Calculated properties

Crystal	Symmetry	Case	Theory	Calculated band gap [eV]
tetragonal PdRb2F5	P4/mmm	(100) in-plane biaxial strain of -2.4%	r2SCAN+SOC	0.00